Relaxed structures from a DFT study of an O vacancy near the interface of Hf0.5Zr0.5O2/SiO2 on Si(001)

They can include metastable forms and reference structures, such as a clean host or a free molecule. Learned potentials proposed many of the starting structures, and made any amorphous part.

A periodic cell (H4Hf17O129Si122Zr16), relaxed in r2SCAN:
288
Lattice="10.8885 0 0 0 10.8885 0 1.0861 -0.355 38.0228" pbc="T T T"
O 2.858 2.732 0.124
O 8.321 8.114 0.195
Si 4.039 3.855 0.271
Si 9.471 9.263 0.265
Si 1.606 1.721 0.396
Si 2.02 7.043 0.38
Si 4.114 9.386 0.402
Si 7.217 6.959 0.492
Si 7.521 1.795 0.572
Si 9.192 3.577 0.589
Si 0.253 8.145 1.537
Si 2.842 0.052 1.6
Si 5.682 2.786 1.641
Si 8.498 0.02 1.714
Si 3.045 5.461 1.719
Si 5.644 8.192 1.726
Si 0.114 2.761 1.829
Si 8.327 5.382 1.793
Si 4.278 1.384 2.964
Si 9.795 6.798 2.993
Si 1.54 9.537 2.986
Si 7.039 9.574 3.034
Si 6.934 4.108 3.148
Si 1.566 4.158 3.055
Si 4.354 6.81 3.121
Si 9.796 1.303 3.183
Si 5.636 0.034 4.37
Si 2.934 2.745 4.363
Si 8.357 2.713 4.428
Si 0.224 5.494 4.43
Si 2.921 8.198 4.374
Si 8.41 8.173 4.358
Si 5.656 5.475 4.525
Si 0.268 10.845 4.481
Si 1.611 1.384 5.778
Si 6.985 1.374 5.768
Si 4.254 4.093 5.787
Si 9.736 4.103 5.764
Si 7.063 6.848 5.796
Si 1.573 6.857 5.769
Si 9.739 9.511 5.78
Si 4.288 9.555 5.751
Si 2.955 0.031 7.148
Si 8.366 0.012 7.099
Si 0.217 2.742 7.119
Si 5.638 2.742 7.123
Si 2.915 5.487 7.121
Si 0.208 8.174 7.149
Si 5.664 8.205 7.125
Si 8.397 5.463 7.153
Si 4.314 1.396 8.512
Si 9.715 1.381 8.464
Si 1.562 4.135 8.476
Si 6.995 4.101 8.483
Si 4.293 6.828 8.482
Si 9.744 6.828 8.525
Si 1.569 9.546 8.487
Si 7.029 9.565 8.489
Si 11.054 0 9.816
Si 8.342 2.729 9.838
Si 2.954 2.808 9.821
Si 2.949 8.201 9.847
Si 5.695 0.042 9.854
Si 5.647 5.467 9.851
Si 11.099 5.465 9.87
Si 8.365 8.199 9.865
Si 1.556 1.409 11.056
Si 9.673 4.117 11.176
Si 1.581 6.844 11.208
Si 6.983 6.843 11.213
Si 4.354 9.556 11.187
Si 7.019 1.382 11.273
Si 4.311 4.129 11.261
Si 9.699 9.562 11.255
Si 2.972 0.121 12.378
Si 11.045 2.688 12.408
Si 5.671 2.755 12.645
Si 2.959 5.539 12.598
Si 8.338 5.498 12.566
Si 5.672 8.199 12.632
Si 11.102 8.2 12.566
Si 8.319 -0.013 12.684
Si 1.505 4.074 13.689
Si 1.668 9.644 13.708
Si 4.268 1.349 13.924
Si 9.765 1.368 13.905
Si 9.72 6.859 13.935
Si 7.006 4.155 14.009
Si 4.245 6.933 14.057
Si 6.988 9.514 14.149
Si 2.599 2.555 15.044
Si 0.543 0.223 15.109
Si 10.924 5.221 15.064
Si 8.711 3.011 15.179
Si 3.267 8.808 15.194
Si 5.08 10.435 15.231
Si 5.847 5.776 15.323
Si 8.219 7.889 15.468
O 1.555 1.416 15.597
O 9.831 4.122 15.669
O 7.047 6.795 15.758
H 0.822 5.852 16.147
O 3.021 3.423 16.356
O 8.136 2.253 16.507
O 11.131 10.243 16.472
H 5.351 -0.029 16.635
O 5.161 5.381 16.745
O 2.463 8.694 16.651
O 8.854 8.153 16.971
Si 1.224 9.387 17.459
Si 2.545 3.472 17.902
Si 7.871 2.738 18.028
O 6.448 3.513 18.02
O 1.043 4.106 18.033
O 9.96 5.97 18.007
Si 5.31 4.653 18.172
Si 9.751 7.563 18.199
O 11.207 8.259 18.167
O 2.527 1.965 18.447
O 9.221 3.526 18.486
O 3.799 4.228 18.63
Si 10.477 4.562 18.641
O 1.833 10.335 18.608
O 7.61 1.47 18.964
O 5.913 5.608 19.335
Si 1.932 0.838 19.411
O 9.05 7.848 19.659
O 11.336 1.355 19.884
O 6.644 10.184 20.08
O 10.727 4.766 20.217
Si 7.516 0.647 20.338
O 9.073 0.303 20.727
O 2.87 0.657 20.701
Si 6.367 5.25 20.857
O 7.826 4.609 21.094
Si 10.398 1.093 21.162
Si 9.253 8.068 21.26
Hf 6.03 8.855 21.383
O 5.27 4.196 21.476
O 6.951 1.459 21.612
O 6.357 6.725 21.559
O 10.404 9.059 21.658
O 3.319 5.878 21.751
Zr 9.723 4.545 21.856
O 4.155 8.368 21.891
O 10.004 2.443 22.054
O 9.397 6.658 22.095
O 7.912 8.6 22.079
O 2.778 3.275 22.151
Si 3.88 4.443 22.232
O 1.587 7.758 22.248
O 11.275 0.403 22.356
Si 3.079 7.308 22.452
Hf 2.845 1.142 22.596
O 5.727 10.167 22.823
O 11.306 4.864 23.198
Zr 0.728 9.289 23.208
O 2.651 10.075 23.318
Zr 7.605 6.754 23.395
Hf 6.597 1.094 23.527
O 4.589 1.627 23.491
O 1.539 1.957 23.848
O 6.411 5.151 23.801
O 3.865 4.619 23.9
O 8.844 4.958 23.914
Hf 10.419 1.637 24.093
O 3.411 7.331 24.126
O 8.355 1.957 24.24
Hf 1.873 3.927 24.253
O 5.943 7.759 24.262
Zr 4.45 9.425 24.292
O 10.639 -0.213 24.798
Zr 10.457 6.063 24.792
O 8.819 7.521 24.846
O 11.522 7.898 24.778
Zr 7.432 3.753 25.026
Hf 5.054 6.013 25.046
O 6.201 -0.155 25.237
O 3.605 0.235 25.351
O 10.967 3.18 25.359
O 1.438 5.55 25.525
Zr 4.539 2.178 25.593
O 2.725 3.052 25.937
O 5.546 4.012 26.027
Hf 2.198 7.383 26.127
O 6.832 6.133 26.285
O 3.806 8.789 26.255
O 3.8 6.077 26.598
O 9.795 5.926 26.662
O 8.597 9.74 26.706
Hf 8.362 7.55 26.838
Hf 10.52 10.425 26.862
O 1.486 0.787 27.02
O 7.904 3.547 26.98
O 1.311 9.151 27.002
O 9.97 1.461 27.079
Hf 0.96 2.714 27.2
Zr 3.074 10.499 27.156
Zr 6.696 10.458 27.16
O 4.886 1.092 27.356
O 6.606 8.486 27.604
Zr 6.532 4.872 27.915
O 1.896 6.865 28.146
O 9.983 7.863 28.108
O 10.406 3.885 28.281
O 7.35 1.047 28.353
O 2.271 3.692 28.416
Hf 8.921 2.46 28.458
O 4.895 3.715 28.565
Zr 3.342 5.424 28.562
O 8.031 6.127 28.619
Hf 9.964 5.81 28.844
O 5.211 6.295 28.951
O 10.563 10.32 28.95
Zr 11.663 8.487 29.116
Zr 5.644 2.002 29.187
O 2.616 9.689 29.159
O 5.329 10.165 29.204
O 0.91 1.833 29.477
O 7.324 3.448 29.469
Hf 5.858 8.123 29.465
O 3.838 1.411 29.937
O 11.055 6.868 30.235
Hf 2.385 2.867 30.301
O 9.249 1.846 30.38
O 2.907 5.03 30.465
O 7.469 8.163 30.485
Hf 3.74 10.294 30.574
Zr 10.878 0.448 30.701
O 9.57 4.625 30.815
O 4.576 8.466 31.014
O 11.615 9.313 31.046
O 5.864 2.49 31.31
Zr 7.936 3.207 31.499
O 2.034 0.803 31.64
O 1.071 3.606 31.735
Si 10.602 4.436 32.033
Si 7.735 8.379 32.06
O 3.514 3.293 32.168
O 7.104 4.938 32.152
O 2.43 7.171 32.321
Hf 11.149 7.79 32.273
O 9.169 7.789 32.393
O 7.492 9.942 32.382
O 9.895 0.156 32.456
Si 4.87 2.548 32.599
Zr 2.537 5.123 32.557
O 11.256 5.735 32.726
O 3.248 9.785 32.735
O 7.761 1.686 32.762
O 6.515 7.581 32.879
Si 8.402 0.239 33.048
Si 2.804 0.427 33.042
O 4.334 1.046 32.96
O 9.769 3.538 33.141
O 4.76 5.909 33.051
Hf 4.082 7.905 33.055
Si 6.409 5.921 33.193
O 5.465 3.286 33.928
O 11.237 8.682 34.041
O 1.977 0.744 34.359
O 2.458 5.189 34.526
O 7.218 5.803 34.603
O 8.222 0.024 34.662
Si 9.997 3.394 34.801
O 3.43 7.605 34.911
O 11.525 2.835 35.129
O 8.804 2.47 35.343
O 9.29 7.433 35.348
O 3.499 2.523 35.393
O 9.663 4.873 35.354
Si 1.978 1.915 35.496
Si 5.122 2.79 35.459
Si 2.463 6.442 35.548
Si 10.78 8.117 35.471
O 6.199 1.563 35.636
Si 8.519 6.025 35.563
Si 7.807 1.221 35.664
O 11.847 6.963 35.858
O 5.441 3.817 36.688
O 10.824 9.221 36.691
O 1.89 1.233 36.965
O 2.906 5.874 37.005
O 7.899 5.962 37.064
O 8.161 0.768 37.163
H 5.845 9.598 37.21
H 10.758 3.642 37.28
O 4.111 7.899 37.956

A periodic cell (H4Hf17O129Si122Zr16, charge +1, net moment 1 μB), relaxed in r2SCAN:
288
Lattice="10.8885 0 0 0 10.8885 0 1.0861 -0.355 38.0228" pbc="T T T"
O 2.855 2.731 0.098
O 8.324 8.109 0.175
Si 4.035 3.855 0.27
Si 9.466 9.266 0.27
Si 1.605 1.721 0.393
Si 2.018 7.048 0.389
Si 4.112 9.385 0.401
Si 7.217 6.961 0.494
Si 7.518 1.797 0.577
Si 9.189 3.576 0.587
Si 0.251 8.15 1.541
Si 2.841 0.053 1.598
Si 5.678 2.788 1.641
Si 8.494 0.021 1.717
Si 3.045 5.461 1.719
Si 5.643 8.194 1.725
Si 0.115 2.764 1.825
Si 8.328 5.384 1.791
Si 4.277 1.386 2.964
Si 9.794 6.8 2.994
Si 1.54 9.541 2.987
Si 7.037 9.575 3.037
Si 6.934 4.111 3.147
Si 1.565 4.159 3.055
Si 4.356 6.811 3.121
Si 9.798 1.305 3.182
Si 5.636 0.037 4.371
Si 2.934 2.747 4.364
Si 8.358 2.716 4.426
Si 0.225 5.496 4.43
Si 2.922 8.2 4.373
Si 8.41 8.175 4.36
Si 0.269 -0.039 4.482
Si 5.658 5.478 4.525
Si 1.613 1.387 5.78
Si 6.987 1.377 5.767
Si 4.256 4.095 5.787
Si 9.737 4.106 5.763
Si 1.575 6.86 5.769
Si 7.065 6.851 5.797
Si 9.741 9.514 5.781
Si 4.29 9.557 5.752
Si 2.957 0.035 7.15
Si 8.368 0.016 7.099
Si 0.219 2.746 7.12
Si 5.641 2.745 7.124
Si 2.918 5.49 7.12
Si 0.211 8.177 7.149
Si 5.667 8.209 7.126
Si 8.4 5.467 7.154
Si 4.318 1.399 8.514
Si 9.718 1.384 8.464
Si 1.565 4.139 8.476
Si 6.998 4.104 8.484
Si 4.296 6.832 8.481
Si 9.748 6.832 8.526
Si 1.572 9.549 8.488
Si 7.032 9.57 8.489
Si 11.058 0.004 9.817
Si 8.347 2.733 9.837
Si 2.957 2.811 9.822
Si 2.953 8.204 9.848
Si 5.698 0.044 9.857
Si 5.65 5.471 9.85
Si 11.106 5.47 9.87
Si 8.37 8.206 9.865
Si 1.561 1.411 11.059
Si 9.681 4.12 11.174
Si 1.586 6.849 11.212
Si 6.986 6.851 11.209
Si 4.357 9.558 11.191
Si 7.026 1.385 11.273
Si 4.314 4.135 11.261
Si 9.705 9.568 11.256
Si 2.975 0.123 12.383
Si 11.052 2.692 12.41
Si 5.676 2.759 12.64
Si 2.966 5.544 12.602
Si 8.347 5.508 12.555
Si 5.676 8.201 12.636
Si 11.109 8.207 12.569
Si 8.327 -0.007 12.687
Si 1.512 4.078 13.693
Si 1.673 9.647 13.722
Si 4.277 1.352 13.922
Si 9.774 1.374 13.911
Si 9.725 6.863 13.932
Si 7.016 4.165 13.992
Si 4.251 6.935 14.066
Si 6.994 9.52 14.149
Si 2.61 2.557 15.041
Si 0.552 0.232 15.122
Si 10.93 5.227 15.062
Si 8.719 3.03 15.165
Si 3.278 8.814 15.203
Si 5.089 10.441 15.233
Si 5.863 5.776 15.318
Si 8.223 7.891 15.462
O 1.566 1.424 15.613
O 9.837 4.132 15.686
O 7.053 6.798 15.774
H 0.823 5.859 16.15
O 3.04 3.417 16.363
O 8.118 2.284 16.493
O 11.147 10.265 16.502
H 5.357 -0.023 16.639
O 5.196 5.347 16.746
O 2.483 8.711 16.674
O 8.864 8.156 16.972
Si 1.239 9.396 17.473
Si 2.558 3.469 17.899
Si 7.877 2.732 18.019
O 1.051 4.093 18.038
O 9.967 5.969 18.023
O 6.446 3.486 18.099
Si 5.316 4.642 18.177
Si 9.763 7.566 18.188
O 11.217 8.265 18.182
O 2.546 1.967 18.468
O 9.224 3.517 18.502
O 3.801 4.233 18.642
Si 10.483 4.553 18.623
O 1.838 10.329 18.653
O 7.653 1.427 18.927
O 5.91 5.61 19.345
Si 1.94 0.845 19.423
O 9.059 7.847 19.662
O 11.346 1.373 19.902
O 6.667 10.149 20.064
O 10.734 4.752 20.213
Si 7.542 0.614 20.293
O 9.087 0.29 20.737
O 2.868 0.681 20.736
Si 6.362 5.244 20.857
O 7.823 4.61 21.121
Si 10.404 1.097 21.167
Si 9.261 8.063 21.254
Hf 6.045 8.832 21.365
O 5.267 4.191 21.49
O 6.948 1.421 21.568
O 6.35 6.723 21.565
O 3.33 5.892 21.737
O 10.399 9.059 21.679
Zr 9.731 4.549 21.83
O 4.178 8.388 21.973
O 9.992 2.44 22.071
O 9.401 6.657 22.102
O 7.912 8.593 22.08
O 2.766 3.282 22.168
Si 3.871 4.451 22.229
O 1.594 7.769 22.245
O 11.276 0.41 22.368
Si 3.079 7.307 22.459
Hf 2.865 1.156 22.62
O 5.759 10.169 22.826
O 11.302 4.867 23.206
Zr 0.729 9.3 23.209
O 2.658 10.082 23.306
Zr 7.614 6.759 23.395
Hf 6.572 1.075 23.458
O 4.647 1.74 23.521
O 6.425 5.137 23.788
O 1.537 1.952 23.857
O 3.842 4.637 23.898
O 8.854 4.982 23.946
Hf 10.412 1.634 24.096
O 3.406 7.315 24.134
O 8.306 1.987 24.238
Hf 1.85 3.931 24.251
O 5.942 7.754 24.27
Zr 4.438 9.386 24.268
O 10.613 -0.215 24.797
Zr 10.469 6.09 24.801
O 11.54 7.9 24.78
O 8.817 7.535 24.85
Zr 7.508 3.805 25.033
Hf 5.056 5.996 25.028
O 6.21 -0.057 25.246
O 3.6 0.243 25.313
O 10.961 3.163 25.368
O 1.443 5.54 25.536
Zr 4.466 2.166 25.656
O 2.721 3.026 25.955
O 5.577 3.927 25.951
Hf 2.215 7.368 26.133
O 3.808 8.79 26.228
O 6.852 6.078 26.256
O 3.829 6.049 26.591
O 9.794 5.924 26.657
O 8.576 9.734 26.719
Hf 8.356 7.546 26.848
Hf 10.504 10.412 26.871
O 1.466 0.775 26.988
O 7.928 3.568 26.974
O 1.307 9.136 26.994
O 9.95 1.448 27.092
Zr 3.041 10.481 27.14
Hf 0.932 2.699 27.241
Zr 6.678 10.448 27.162
O 4.807 1.064 27.378
O 6.578 8.466 27.582
Zr 6.538 4.87 27.928
O 1.934 6.872 28.146
O 9.982 7.858 28.102
O 7.315 1.073 28.309
O 10.391 3.883 28.284
O 2.265 3.687 28.415
Hf 8.908 2.453 28.475
O 4.896 3.697 28.511
Zr 3.35 5.412 28.58
O 8.021 6.135 28.614
Hf 9.956 5.806 28.86
O 10.566 10.31 28.945
O 5.224 6.276 28.95
Zr 11.67 8.481 29.118
O 2.629 9.702 29.137
Zr 5.63 2 29.206
O 5.363 10.176 29.224
O 0.897 1.829 29.448
O 7.314 3.453 29.463
Hf 5.856 8.119 29.47
O 3.828 1.417 29.945
O 11.068 6.856 30.218
Hf 2.366 2.861 30.314
O 9.24 1.838 30.375
O 2.923 5.008 30.466
O 7.469 8.16 30.475
Hf 3.747 10.294 30.575
Zr 10.874 0.439 30.708
O 9.559 4.634 30.804
O 4.56 8.454 30.994
O 11.617 9.306 31.037
O 5.847 2.506 31.302
Zr 7.926 3.212 31.518
O 2.011 0.809 31.63
O 1.051 3.609 31.723
Si 10.586 4.443 32.031
O 7.089 4.937 32.144
Si 7.732 8.369 32.056
O 3.491 3.28 32.177
O 2.425 7.163 32.315
Hf 11.151 7.793 32.292
O 9.882 0.147 32.442
O 9.17 7.779 32.371
O 7.487 9.931 32.376
Si 4.855 2.543 32.601
Zr 2.529 5.118 32.578
O 7.745 1.672 32.74
O 11.247 5.737 32.722
O 3.228 9.78 32.706
O 4.326 1.028 32.921
O 6.507 7.574 32.865
Si 8.39 0.229 33.048
Si 2.789 0.423 33.032
O 9.745 3.542 33.127
O 4.748 5.907 33.051
Hf 4.072 7.901 33.063
Si 6.398 5.917 33.197
O 5.459 3.277 33.92
O 11.223 8.693 34.039
O 1.969 0.739 34.349
O 2.448 5.194 34.529
O 7.212 5.8 34.597
O 8.213 0.023 34.657
Si 9.986 3.392 34.799
O 3.414 7.605 34.902
O 11.517 2.831 35.102
O 8.788 2.467 35.32
O 9.656 4.875 35.337
O 9.279 7.436 35.329
O 3.491 2.52 35.366
Si 1.97 1.912 35.492
Si 5.114 2.786 35.462
Si 10.764 8.125 35.477
O 6.189 1.554 35.624
Si 8.512 6.027 35.565
Si 2.45 6.446 35.56
Si 7.798 1.217 35.669
O 11.831 6.964 35.84
O 5.436 3.818 36.678
O 10.817 9.228 36.689
O 1.885 1.235 36.956
O 2.893 5.88 37.008
O 7.896 5.963 37.061
O 8.16 0.771 37.16
H 5.84 9.596 37.205
H 10.745 3.632 37.269
O 4.11 7.897 37.947

A periodic cell (H4Hf17O129Si122Zr16, charge -1, net moment 1 μB), relaxed in r2SCAN:
288
Lattice="10.8885 0 0 0 10.8885 0 1.0861 -0.355 38.0228" pbc="T T T"
O 2.859 2.731 0.124
O 8.323 8.111 0.194
Si 4.04 3.855 0.285
Si 9.472 9.261 0.277
Si 1.608 1.72 0.408
Si 2.021 7.042 0.392
Si 4.115 9.382 0.42
Si 7.219 6.958 0.506
Si 7.521 1.794 0.587
Si 9.191 3.573 0.606
Si 0.253 8.143 1.548
Si 2.841 0.051 1.613
Si 8.498 0.017 1.725
Si 5.681 2.785 1.653
Si 3.045 5.459 1.731
Si 5.645 8.189 1.74
Si 0.116 2.757 1.841
Si 8.326 5.38 1.806
Si 4.278 1.384 2.977
Si 9.795 6.797 3.006
Si 1.538 9.536 2.998
Si 7.04 9.572 3.049
Si 1.566 4.156 3.069
Si 4.353 6.808 3.135
Si 9.796 1.3 3.196
Si 6.931 4.109 3.161
Si 5.636 0.033 4.379
Si 2.933 2.744 4.373
Si 8.355 2.712 4.432
Si 0.223 5.492 4.439
Si 2.919 8.197 4.38
Si 8.411 8.171 4.368
Si 5.654 5.475 4.535
Si 0.268 10.843 4.49
Si 1.611 1.382 5.787
Si 6.985 1.373 5.775
Si 4.253 4.09 5.797
Si 9.733 4.1 5.77
Si 7.063 6.847 5.805
Si 1.573 6.857 5.777
Si 9.741 9.508 5.79
Si 4.286 9.553 5.759
Si 8.366 0.011 7.099
Si 0.215 2.74 7.119
Si 5.638 2.74 7.125
Si 2.914 5.486 7.122
Si 5.663 8.204 7.126
Si 2.955 0.029 7.151
Si 8.396 5.461 7.154
Si 0.209 8.171 7.152
Si 4.313 1.394 8.514
Si 9.713 1.38 8.464
Si 1.559 4.134 8.475
Si 6.994 4.099 8.484
Si 4.291 6.828 8.482
Si 9.743 6.826 8.526
Si 1.569 9.544 8.489
Si 7.028 9.564 8.487
Si 5.694 0.039 9.848
Si 11.052 -0.001 9.808
Si 8.341 2.728 9.831
Si 2.951 2.807 9.812
Si 5.645 5.465 9.843
Si 2.949 8.199 9.841
Si 11.097 5.463 9.863
Si 8.364 8.198 9.856
Si 1.555 1.408 11.048
Si 9.672 4.116 11.17
Si 1.58 6.842 11.201
Si 6.983 6.841 11.203
Si 4.356 9.552 11.182
Si 9.697 9.562 11.246
Si 7.019 1.38 11.266
Si 4.309 4.127 11.253
Si 2.972 0.12 12.362
Si 11.043 2.685 12.393
Si 8.337 5.497 12.55
Si 5.669 2.754 12.63
Si 2.958 5.537 12.586
Si 5.671 8.194 12.619
Si 11.1 8.2 12.552
Si 8.319 -0.015 12.672
Si 1.502 4.071 13.676
Si 1.667 9.643 13.694
Si 4.264 1.349 13.909
Si 9.764 1.368 13.894
Si 9.717 6.858 13.921
Si 7.005 4.155 13.993
Si 4.243 6.931 14.046
Si 6.988 9.51 14.135
Si 2.596 2.553 15.028
Si 10.92 5.218 15.047
Si 0.542 0.223 15.093
Si 8.709 3.012 15.163
Si 3.266 8.808 15.176
Si 5.077 10.433 15.21
Si 5.848 5.774 15.307
Si 8.217 7.886 15.453
O 1.554 1.414 15.589
O 9.828 4.121 15.662
O 7.045 6.792 15.752
H 0.816 5.848 16.132
O 3.019 3.416 16.347
O 8.128 2.26 16.495
O 11.131 10.245 16.461
H 5.347 -0.033 16.616
O 2.464 8.694 16.639
O 5.169 5.368 16.734
O 8.852 8.15 16.96
Si 1.225 9.388 17.443
Si 2.544 3.469 17.89
Si 7.87 2.734 18.018
O 6.444 3.503 18.033
O 1.042 4.103 18.027
O 9.96 5.97 18.004
Si 5.309 4.649 18.164
Si 9.75 7.564 18.187
O 11.206 8.261 18.156
O 2.526 1.965 18.444
O 9.22 3.524 18.478
O 3.796 4.227 18.62
Si 10.475 4.56 18.633
O 1.832 10.333 18.599
O 7.622 1.46 18.952
O 5.907 5.606 19.329
Si 1.931 0.834 19.404
O 9.052 7.85 19.651
O 11.335 1.349 19.88
O 6.644 10.18 20.069
O 10.723 4.761 20.21
Si 7.517 0.642 20.328
O 9.073 0.295 20.72
O 2.868 0.653 20.695
Si 6.363 5.248 20.85
O 7.822 4.606 21.086
Si 10.397 1.088 21.157
Si 9.25 8.065 21.253
Hf 6.024 8.855 21.374
O 5.268 4.195 21.472
O 6.952 1.454 21.601
O 6.355 6.722 21.554
O 3.31 5.872 21.738
O 10.4 9.054 21.658
Zr 9.719 4.541 21.849
O 4.148 8.358 21.856
O 10.003 2.44 22.044
O 2.776 3.272 22.143
O 9.392 6.654 22.086
O 7.908 8.597 22.07
Si 3.876 4.441 22.226
O 1.585 7.757 22.239
O 11.269 0.398 22.353
Si 3.078 7.304 22.438
Hf 2.85 1.139 22.592
O 5.716 10.167 22.81
O 11.301 4.858 23.193
Zr 0.728 9.285 23.205
O 2.651 10.072 23.309
Zr 7.601 6.754 23.391
Hf 6.594 1.094 23.521
O 4.59 1.635 23.483
O 1.539 1.953 23.84
O 6.408 5.152 23.802
O 3.861 4.618 23.894
O 8.839 4.955 23.909
Hf 10.419 1.634 24.089
O 3.413 7.323 24.108
O 8.357 1.961 24.229
Hf 1.871 3.923 24.248
O 5.942 7.762 24.254
Zr 4.449 9.424 24.295
O 10.642 -0.212 24.799
Zr 10.449 6.058 24.789
O 8.813 7.517 24.842
O 11.516 7.893 24.772
Zr 7.427 3.75 25.024
Hf 5.049 6.015 25.043
O 6.204 -0.142 25.22
O 3.611 0.233 25.345
O 10.967 3.173 25.355
O 1.431 5.544 25.517
Zr 4.539 2.175 25.593
O 2.723 3.053 25.933
O 5.544 4.017 26.024
Hf 2.186 7.375 26.126
O 3.784 8.768 26.23
O 6.82 6.149 26.29
O 3.789 6.069 26.593
O 9.797 5.934 26.661
O 8.599 9.732 26.702
Hf 8.358 7.564 26.841
Hf 10.508 10.424 26.865
O 1.488 0.788 27.025
O 7.904 3.554 26.979
O 1.303 9.147 27.003
O 9.97 1.462 27.083
Zr 3.073 10.485 27.145
Hf 0.963 2.712 27.199
Zr 6.667 10.477 27.158
O 4.898 1.095 27.357
O 6.608 8.498 27.622
Zr 6.532 4.878 27.916
O 1.891 6.859 28.146
O 9.985 7.866 28.113
O 10.41 3.89 28.281
O 7.361 1.054 28.365
O 2.275 3.692 28.418
Hf 8.918 2.463 28.459
O 4.9 3.724 28.57
Zr 3.349 5.425 28.564
O 8.034 6.129 28.619
Hf 9.967 5.816 28.842
O 5.21 6.31 28.95
O 10.568 10.322 28.956
Zr 11.669 8.491 29.117
Zr 5.648 1.994 29.189
O 2.638 9.68 29.153
O 5.356 10.194 29.26
O 0.914 1.837 29.484
O 7.327 3.456 29.472
Hf 5.863 8.136 29.476
O 3.836 1.418 29.942
O 11.057 6.875 30.24
Hf 2.388 2.872 30.303
O 9.257 1.855 30.384
O 2.907 5.036 30.468
O 7.471 8.151 30.499
Hf 3.744 10.3 30.583
Zr 10.88 0.454 30.704
O 9.572 4.631 30.821
O 4.573 8.465 31.024
O 11.627 9.318 31.049
O 5.862 2.505 31.317
Zr 7.936 3.212 31.498
O 2.036 0.806 31.649
O 1.072 3.611 31.739
Si 10.603 4.44 32.038
Si 7.738 8.378 32.071
O 3.513 3.299 32.175
O 7.11 4.943 32.161
O 2.431 7.176 32.329
Hf 11.155 7.796 32.277
O 9.175 7.794 32.402
O 7.495 9.943 32.389
O 9.897 0.157 32.458
Si 4.872 2.558 32.606
Zr 2.536 5.127 32.562
O 11.258 5.74 32.73
O 3.254 9.791 32.748
O 7.763 1.689 32.76
O 6.52 7.584 32.896
O 4.337 1.054 32.965
Si 8.404 0.243 33.051
Si 2.808 0.433 33.05
O 9.773 3.543 33.149
O 4.763 5.913 33.057
Hf 4.084 7.908 33.062
Si 6.412 5.923 33.204
O 5.465 3.293 33.936
O 11.237 8.685 34.047
O 1.98 0.748 34.367
O 2.461 5.193 34.53
O 7.219 5.802 34.614
O 8.223 0.031 34.666
Si 10 3.398 34.809
O 3.431 7.607 34.918
O 11.528 2.838 35.136
O 8.806 2.473 35.346
O 3.501 2.528 35.398
O 9.665 4.876 35.362
O 9.29 7.435 35.353
Si 1.981 1.918 35.507
Si 5.124 2.795 35.469
Si 10.78 8.119 35.479
O 6.201 1.567 35.639
Si 8.52 6.027 35.576
Si 2.465 6.444 35.556
Si 7.809 1.225 35.673
O 11.847 6.962 35.858
O 5.443 3.819 36.698
O 10.826 9.22 36.7
O 1.893 1.234 36.973
O 2.905 5.877 37.012
O 7.9 5.962 37.074
O 8.163 0.772 37.17
H 5.845 9.595 37.226
H 10.752 3.636 37.293
O 4.113 7.896 37.965
